First-principles data

At the PBE level, the (100) surface of zirconium silicate (ZrSiO4) (I-4m2, No. 119) (3.7 Å thick) shows a surface energy of 0.60 J/m².
At the PBE level, a (11-20) film of ScAlN2 (about 8 Å thick ({110} on the underlying cubic axes), with In for the outermost Al) shows an electron affinity of 3.32 eV.
According to r2SCAN+rVV10, an atomically thin sheet of SnSb2Te4 (R-3m, No. 166) (2 monolayers) has an ionization potential of 4.72 eV.
At the PBE level, a (110) film of FeRh (about 11 Å thick) shows a net moment of 2.12 μB per atom.
According to r2SCAN, an As(Ge) center in Si6C5Ge (P1, No. 1) (1-in-4 replacement) has a density of states within about 0.4 eV of the Fermi level of 0.093 states/eV per atom.
At the PBEsol level, Zr2MoW3N6 (zirconium molybdenum tungsten nitride) (Cm, No. 8) shows a volume of 10.6 Å³ per atom.
According to r2SCAN+D3(BJ)-ATM, the (001) surface of vanadium dioxide(B) (12.3 Å thick) (remark: doubtful: it includes the strain energy of another functional's geometry) has a surface energy of 0.77 J/m².
At the EAM (force field) level, the (001) surface of Ti-Mo compound TiMo (P21/m, No. 11) (5.1 Å thick) shows a surface energy of 1.68 J/m².
According to PET-OMat-S (machine-learned potential), an atomically thin sheet of FePTe3 (C2/m, No. 12) (1-layer) (remark: doubtful: it includes the strain energy of another functional's geometry) has an energy of formation of 0.02 eV per atom.
At the PBEsol level, B20 chromium monosilicide shows a net moment of 0.27 μB per atom.
At the LDA level, a neutral As vacancy in In2PAs (P-4m2) (32-atom cell) shows a mean outward shift of the defect site's first shell of neighbours of -0.357 Å and a largest shift of a host atom of 0.477 Å.
According to PBEsol, InAl4P3As2(100) (Imm2, No. 44) (8.0 Å thick) has a mean distance to the nearest neighbour of 2.383 Å, a distance between the film's outermost nuclei of 6.932 Å and a shortest distance between two atoms of 2.332 Å.
According to r2SCAN+SOC, Hf2ZrTiO8 (hafnium zirconium titanium oxide) (I-4, No. 82) (remark: doubtful: the cell and its end members may not have kept one structure) has an energy of mixing from HfZrO4 and HfTiO4 in the I41/a structure of 2.163 meV/atom.
According to PBE, the (11-20) surface of TaNb2P3 (tantalum niobium phosphide) (P-6m2, No. 187) (10.0 Å thick) has a density of states within about 0.2 eV of the Fermi level of 0.537 states/eV per atom.
According to MS2, an atomically thin sheet of TiSSe (P3m1, No. 156) (1-layer) has a density of states within about 0.2 eV of the Fermi level of 0.201 states/eV per atom.
According to PBE, the (11-20) surface of SnSiC2 (R3m) (8.4 Å film) has an electron affinity of 4.66 eV.